1. cubic CaSe (calcium selenide) (space group Pm-3m): DD-RSH-CAM calculated Eg^dir 1.745 eV [expt.: CaSe (NaCl type, Fm-3m): smallest direct gap = 4.9 eV (single crystal, 2 K, direct gap at X point)]
2. monoclinic C14H8N2 (space group P21), at a pressure of 1.5 GPa: rVV10 (remark: doubtful: this method may have relaxed the cell to another structure than the given one) calculated energy band gap 2.26 eV